With r²SCAN, we obtain for SrZnO₂ (strontium zinc oxide) [Pnma] a mean on site force constant (Sr) of 127 N/m, a mean on site force constant (Zn) of 178 N/m and a mean on site force constant (O) of 147 N/m.